First-principles data

AlH(CH3) adsorbed on Al-terminated θ-CuAl2(001) precovered with 2.2 hfac per nm², 1.83 nm² cell, hfac: hexafluoroacetylacetonate
functional: r2SCAN+rVV10//rev-vdW-DF2
remark: the same calculation in rev-vdW-DF2 missed its lab check on clean surfaces; the layer rearranges into a lower form than its reference; the search may have missed a lower arrangement of the layer
formation energy (against Al(s) and CH4(g)): -0.18 eV